DFT results

Within DFT (r2SCAN), a Bi dopant on a Se site (site 2 of 4) in Zn7S3Se4 (No. 160) (1 out of 12) (remark: doubtful: the moment doesn't fit the electron count, so bands are partly filled on this k-mesh) is found to have a cell spin magnetic moment of 0.556 μ_B and a maximum local spin moment of 0.124 μ_B. Within hybrid DFT (HSE06), S substituting for Sb in LiMnSb (P4/nmm) (1 in 8) (remark: doubtful) is found to have a cell spin magnetic moment of 0.000 μ_B and a maximum local spin moment of 4.352 μ_B.